## Nb₃Ta₂Mo₂ in R3̄m
r²SCAN results
density: 11.47 g/cm³
mean distance to the nearest neighbour: 2.742 Å
lattice constant a: 4.608 Å
lattice constant c: 19.67 Å
mean distance from the Ta site to its 14 nearest neighbours: 3.007 Å